DFT results

Compound & Space group & Method & Remark & Result \\
\hline
O1 S1 Zn2 & I$\bar{4}$2d & r2SCAN+rVV10 & - & hole effective mass m$_{h}$* harmonically averaged over directions 0.550 m_0 \\
Al2 Mg2 S3 Te2 & P$\bar{3}$m1 & SCAN+rVV10 & - & hole effective mass m$_{h}$* harmonically averaged over directions 0.355 m_0 \\
ordered Mg$_{0.4}$Cd$_{0.3}$Hg$_{0.3}$S$_{0.2}$Se$_{0.8}$ & Pm & DFT (r2SCAN) & - & hole effective mass m$_{h}$* harmonically averaged over directions 0.304 m_0; median energy of optical excitations 5.360 eV; Mg$_{2}$Cd$_{3}$SSe$_{4}$–Mg$_{2}$Hg$_{3}$SSe$_{4}$ mixing energy (R3m endmembers as reference) 1.162 meV/atom \\
strontium orthosilicate & I4/mmm & DFT (LDA) & doubtful & hole effective mass m$_{h}$* harmonically averaged over directions 1.136 m_0 \\
Ag1 O1 P1 S3 Zn1 & P1 & DFT (r2SCAN) & - & hole effective mass m$_{h}$* harmonically averaged over directions 1.200 m_0 \\
silver tetrabromomercurate & I$\bar{4}$ & DFT-PBEsol & - & hole effective mass m$_{h}$* harmonically averaged over directions 0.624 m_0; modulus of rigidity (Hill average) 4.09 GPa; polycrystalline Young's modulus (Hill) 11.06 GPa; elastic modulus C$_{11}$ 16.09 GPa; elastic modulus C$_{12}$ 12.61 GPa; elastic modulus C$_{13}$ 10.41 GPa \\
Cs1 Hg1 Li1 Se2 & I$\bar{4}$m2 & DFT-PBEsol & - & hole effective mass m$_{h}$* harmonically averaged over directions 0.335 m_0; modulus of rigidity (Hill average) 14.64 GPa; polycrystalline Young's modulus (Hill) 36.72 GPa; elastic modulus C$_{11}$ 55.16 GPa; elastic modulus C$_{12}$ 10.04 GPa; elastic modulus C$_{13}$ 15.28 GPa \\
In3GaS4 & Cm & r2SCAN+D3(BJ) & - & hole effective mass m$_{h}$* harmonically averaged over directions 0.364 m_0; modulus of rigidity (Hill average) 18.02 GPa; polycrystalline Young's modulus (Hill) 45.70 GPa; GaS–InS mixing energy (R$\bar{3}$m endmembers as reference) 18.75 meV/atom; Poisson's ratio (Hill) 0.268 \\